yttrium palladium telluride (Y5Pd2Te) (I4/mcm, No. 140) by r2SCAN => volume 25.9 Å³/atom